Q: What does r2SCAN+rVV10 give for a surface Al atom (bonded to 3 O, and to N of the adsorbate; 0.5 Å above the adsorbate-free surface's top heavy atom) beside the adsorbed product of the step SiMe3(NMe2) → SiMe3* + NMe2* on bare α-Al2O3(0001) (coverage 0.73 per nm²) (remark: the product may have lower forms)?
A: The shortest bond length Al-O is 1.75 Å, the longest bond length Al-O is 1.78 Å and the bond length Al-N (to the adsorbate) is 1.82 Å.